According to HSE06 on r2SCAN geometries, an In atom (with a share of the trapped electrons; neighbours O at 2.12, 2.19, 2.23 and 2.30 Å; nearest metal In at 2.84 Å; 4.78 Å from the defect) at an O vacancy holding one H (charge -1; as H on metal; the missing O was bonded to 4 In; nearest metals In at 2.0 Å, In at 2.2 Å, In at 2.3 Å, In at 2.6 Å and Zn at 3.5 Å) in amorphous In-Zn oxide (In:Zn = 2:1) (remark: such values missed their lab check, which had only other elements; a learned potential made the glass; it may ionize in a larger cell; metals trap two of the electrons, and in HSE06 such forms are almost never as stable as charge +1) has a C_Q (e²qQ/h) of ¹¹⁵In of -225 MHz and a quadrupole asymmetry parameter η of 0.08. According to HSE06 on r2SCAN geometries, an In atom (bonded to 6 O; 3.38 Å from the defect) at an O vacancy (charge +2; the missing O was bonded to 1 In, 1 Ga and 1 Zn; nearest metals Ga at 1.9 Å, Zn at 2.1 Å, In at 3.0 Å, In at 3.1 Å and In at 3.4 Å) in amorphous In-Ga-Zn oxide (In:Ga:Zn = 1:2:1) (remark: such values missed their lab check, which had only other elements; a learned potential made the glass; the structure isn't a minimum in HSE06; includes a lasting rearrangement of the glass) has a C_Q (e²qQ/h) of ¹¹⁵In of 271 MHz. At the LAK on r2SCAN geometries level, an In atom (bonded to 6 O; 3.58 Å from the defect) at interstitial H (charge +1; as a hydroxyl; nearest metals Ga at 2.3 Å, In at 2.7 Å, In at 2.7 Å, In at 2.9 Å and In at 2.9 Å) in non-crystalline In–Ga–Zn oxide with [In]:[Ga]:[Zn] = 3:1:2 (remark: such values missed their lab check, which had only other elements; a learned potential made the glass; includes a lasting rearrangement of the glass) shows a C_Q (e²qQ/h) of ¹¹⁵In of -114 MHz. According to LAK on r2SCAN geometries, an In atom (bonded to 5 O; to 6 O without the defect; 3.78 Å from the defect) at an O vacancy holding one H (charge +1; as H on metal; the missing O was bonded to 1 In and 2 Zn; nearest metals Zn at 1.8 Å, Zn at 1.9 Å, In at 2.4 Å, In at 3.4 Å and Zn at 3.5 Å) in non-crystalline In-Zn oxide of metal composition In:Zn = 1:1 (remark: such values missed their lab check, which had only other elements; a learned potential made the glass) has a C_Q (e²qQ/h) of ¹¹⁵In of 174 MHz.